DFT results

## Ga$_{3}$Mn$_{8}$Ge [Amm2, #38]
DFT-r2SCAN results
mean interatomic distance between gallium and its 9 nearest neighbouring atoms: 2.644 Å